DFT results

monoclinic BeMg3SeTe2S (space group Cm) / DFT-HSE06 (remark: doubtful: it includes the strain energy of another functional's geometry) / alloy formation enthalpy from the Cm parent compounds BeMg3SeTe3 and BeMg3SeS3 91.42 meV per atom
trigonal HfMo3C2N2 (space group P-3m1) / DFT-r2SCAN / cell volume per atom 10.7 Å3/atom